Calculated properties

tetragonal (P42/nmc) ZrO2 with Ca on 6.25% of the cation sites and Nb on 12.5% of the cation sites, stress-free, one quasi-random Zr26Nb4Ca2O64 cell
functional: r2SCAN+rVV10
ECN(Nb): 5.2
average bond distance of Nb to its bonded neighbors: 1.973 Å
ECN(Zr): 6.4
average bond distance of Zr to its bonded neighbors: 2.143 Å
ECN(Ca): 7.6
average bond distance of Ca to its bonded neighbors: 2.340 Å

tetragonal P42/nmc HfO₂ with Sr and Nb substituting 3.12% and 6.25% of the cations, respectively, 0 GPa, Hf₂₉Nb₂SrO₆₄ quasirandom supercell, single configuration
functional: r2SCAN+rVV10
remark: the tetragonal cell is distorted, and is tetragonal only on average
ECN(Nb): 5.4
average bond distance of Nb to its bonded neighbors: 1.969 Å
ECN(Hf): 6.8
average bond distance of Hf to its bonded neighbors: 2.139 Å
ECN(Sr): 7.9
average bond distance of Sr to its bonded neighbors: 2.429 Å